Computed values

r2SCAN meta-GGA gives Tb3FeAlS7 [P63] a constant-volume specific heat capacity at 298 K of 0.346 J/(g K). r²SCAN + spin-orbit coupling predicts that electrons in (NH4)2SrFe(CN)6 [P21/c] (remark: The electrons are so heavy that they may hop rather than move in bands, which the calculation assumes) has a Seebeck coefficient S at T = 300 K and doping concentration 1e+18 cm⁻³ of -724 uV/K, a Seebeck coefficient S at T = 300 K and doping concentration 1e+19 cm⁻³ of -526 uV/K, a Seebeck coefficient S at T = 300 K and doping concentration 1e+20 cm⁻³ of -327 uV/K and a Seebeck coefficient S at T = 300 K and doping concentration 1e+21 cm⁻³ of -126 uV/K. r²SCAN+U gives F6 Mn1 Zn1 [No. 163] (T = 600 K) a median mean free path of heat-carrying phonons of 9.7 nm, a median v_g (heat carriers) of 2.6 km/s and a median relaxation time of heat-carrying phonons of 3.0 ps. r²SCAN + spin-orbit coupling gives electrons as charge carriers in molybdenum trioxide [No. 63] a Seebeck coefficient S at T = 600 K and doping concentration 1e+18 cm⁻³ of -677 uV/K, a Seebeck coefficient S at T = 600 K and doping concentration 1e+19 cm⁻³ of -479 uV/K, a Seebeck coefficient S at T = 600 K and doping concentration 1e+20 cm⁻³ of -284 uV/K and a Seebeck coefficient S at T = 600 K and doping concentration 1e+21 cm⁻³ of -101 uV/K. r²SCAN+U+rVV10 predicts that Cr2 Mn1 O8 [No. 147] has a root-mean-square displacement of manganese along the c axis at 298 K of 0.095 Å, a Mn RMS displacement ⊥ c at 298 K of 0.069 Å, a root-mean-square displacement of chromium along the c axis at 298 K of 0.088 Å, a Cr RMS displacement ⊥ c at 298 K of 0.076 Å, a root-mean-square displacement of oxygen along the c axis at 298 K of 0.118 Å and an O RMS displacement ⊥ c at 298 K of 0.105 Å. r2SCAN meta-GGA predicts that Al3 Cr1 S6 [No. 146] (T = 300 K) has a median mean free path of heat-carrying phonons of 33 nm, a median v_g (heat carriers) of 3.9 km/s and a median relaxation time of heat-carrying phonons of 7.5 ps. r²SCAN+U predicts that Ba1 Mo2 O14 P4 [No. 15] (T = 600 K) has a cubic force at classical thermal amplitudes (% of harmonic) of 18, a percent of heat-carrying phonon scattering due to four-phonon processes of 22 and a percentage of lattice thermal conductivity from wave-like tunnelling of 56. r2SCAN meta-GGA gives N2 Ra1 [No. 15] a single-axis rms displacement u_rms (Ra, 298 K) of 0.098 Å and a single-axis rms displacement u_rms (N, 298 K) of 0.111 Å. r²SCAN + spin-orbit coupling gives p-type carriers in Br4 Nb1 O1 Tl1 [No. 5] a Seebeck coefficient S at T = 900 K and doping concentration 1e+18 cm⁻³ of 639 uV/K, a Seebeck coefficient S at T = 900 K and doping concentration 1e+19 cm⁻³ of 451 uV/K, a Seebeck coefficient S at T = 900 K and doping concentration 1e+20 cm⁻³ of 261 uV/K and a Seebeck coefficient S at T = 900 K and doping concentration 1e+21 cm⁻³ of 110 uV/K. r2SCAN meta-GGA gives Ag1 Cs1 N2 O6 [No. 12] an average on-site force constant of Cs of 28 N/m, an average on-site force constant of Ag of 58 N/m, an average on-site force constant of N of 916 N/m and an average on-site force constant of O of 367 N/m. r²SCAN and r²SCAN+rVV10 predicts that magnesium selenide [No. 160] has a static dielectric constant of 7. r2SCAN meta-GGA gives Cd1 Dy2 Pd2 [No. 127] a Δa/a (%) per 1% ΔV/V of 0.33 and an axial strain ε_c (%) at a volume strain of 1% of 0.35. r2SCAN meta-GGA gives ZnO [F-43m] a maximum longitudinal piezoelectric coefficient e_33* of 0.99 C/m2, a highest longitudinal piezoelectric charge constant d of 7.4 pC/N, a highest shear-mode piezoelectric charge coefficient of 12.8 pC/N, an absolute value of the hydrostatic piezoelectric modulus d_h of 0.0 pC/N, a piezoelectric voltage constant g_33 maximized over crystal orientation of 79.5 mV m/N and a maximum piezoelectric coupling k² for the thickness mode of 4.7 %. r²SCAN+U predicts that orthorhombic lithium hexafluorovanadate(III) has a computed band gap of the nonpolar reference structure of 1.72 eV. r2SCAN meta-GGA gives Dy1 P5 [No. 11] (remark: without LO-TO splitting) a maximum zone-center phonon frequency (no LO-TO splitting) of 507 cm⁻¹. r²SCAN and HSE06 gives F6 Ir1 Li1 [No. 148] a highest polar longitudinal optical phonon frequency of 698 cm⁻¹. r2SCAN meta-GGA predicts that As2 Pt1 Si3 [No. 1] (remark: signs depend on the cell's orientation) has an electrooptic constant r12 of 1.60 pm/V, an electrooptic constant r61 of 1.38 pm/V, an electrooptic constant r21 of 1.05 pm/V, an electrooptic constant r62 of 0.93 pm/V, an electrooptic constant r52 of -0.83 pm/V and an electrooptic constant r41 of -0.80 pm/V. HSE06 + spin-orbit coupling gives electrons as charge carriers in ordered Sr0.75Ca0.25O [No. 221] a Seebeck coefficient S at T = 600 K and doping concentration 1e+18 cm⁻³ of -610 uV/K, a Seebeck coefficient S at T = 600 K and doping concentration 1e+19 cm⁻³ of -412 uV/K, a Seebeck coefficient S at T = 600 K and doping concentration 1e+20 cm⁻³ of -220 uV/K and a Seebeck coefficient S at T = 600 K and doping concentration 1e+21 cm⁻³ of -71 uV/K. r²SCAN + spin-orbit coupling gives electrons as charge carriers in Nb4 O15 Sr5 [No. 164] a Seebeck coefficient S at T = 300 K and doping concentration 1e+18 cm⁻³ of -555 uV/K, a Seebeck coefficient S at T = 300 K and doping concentration 1e+19 cm⁻³ of -361 uV/K, a Seebeck coefficient S at T = 300 K and doping concentration 1e+20 cm⁻³ of -199 uV/K and a Seebeck coefficient S at T = 300 K and doping concentration 1e+21 cm⁻³ of -117 uV/K. r2SCAN meta-GGA gives Ga2 S2 Se1 [No. 44] a vibrational Helmholtz energy A_vib at 50 K of 38 meV/atom, a vibrational Helmholtz energy A_vib at 100 K of 34 meV/atom, a vibrational Helmholtz energy A_vib at 200 K of 17 meV/atom, a vibrational Helmholtz energy A_vib at 298 K of -10 meV/atom, a vibrational Helmholtz energy A_vib at 600 K of -135 meV/atom and a vibrational Helmholtz energy A_vib at 1000 K of -359 meV/atom. r²SCAN + spin-orbit coupling gives holes in MgGa2TiO6 [R3] a maximum power factor per unit relaxation time (PF/τ) at 300 K of 24 ×10¹⁰ W/(m K² s), a maximum power factor per unit relaxation time (PF/τ) at 600 K of 39 ×10¹⁰ W/(m K² s) and a maximum power factor per unit relaxation time (PF/τ) at 900 K of 40 ×10¹⁰ W/(m K² s). r²SCAN and r²SCAN+rVV10 predicts that Ba2 Se4 Sn1 Sr1 [No. 10] (remark: has imaginary modes) has an electronic contribution to the dielectric constant of 6.43, a real part of the refractive index of 2.54, a linear birefringence of 0.094, a reflectance in the transparent region below the gap of 0.189, an electronic polarizability of 39.8 Å³ per formula unit and a highest polar longitudinal optical phonon frequency of 185 cm⁻¹. HSE06 + spin-orbit coupling predicts that electrons as charge carriers in Na(CH4ON2)Cl·H2O [No. 5] has a Seebeck coefficient S at T = 600 K and doping concentration 1e+18 cm⁻³ of -512 uV/K, a Seebeck coefficient S at T = 600 K and doping concentration 1e+19 cm⁻³ of -316 uV/K and a Seebeck coefficient S at T = 600 K and doping concentration 1e+20 cm⁻³ of -138 uV/K. r2SCAN meta-GGA predicts that NbPSe [Immm] has a temperature coefficient of resistivity at 300 K of 0.39 % per K, a 77 K resistivity of 6.3 micro-ohm cm, a 8 nm wire resistivity at 300 K along the best of three axes of 59 micro-ohm cm, a 300 K current-weighted mean free path of conduction electrons of 4.7 nm, a τ_Drude (300 K) of 10 fs and an electronic thermal conductivity from the Wiedemann–Franz law at 300 K of 13 W/mK.